DFT results

r²SCAN+rVV10//rev-vdW-DF2 gives Co(CO)<sub>2</sub>* → Co(CO)* + CO* on Si-terminated CoSi<sub>2</sub>(111) (remark: this method puts whole depositions too far uphill) a ΔE<sub>rxn</sub> (species adsorbed separately) of -0.49 eV.